DFT results

transition-state theory on r2SCAN+rVV10 (no better than guessing on published processes) gives the initial uptake of MoO2Cl2 after the inhibitor (dimethylamino)trimethylsilane (100 Pa; a full layer wherever it stays) on pristine Cu(111) compared to a-HfO$_{2}$ with a surface OH density of 6.7 per nm² (p$_{precursor}$ = 10 Pa) (remark: this method missed its lab check on sticking probabilities; first steps on ideal surfaces, not a film's selectivity; one patch of a glass that a learned potential made; this approach missed its lab check on selectivity) a log10 of the uptake rate on Cu(111) over that on HfO2 (250 °C) of 1.9.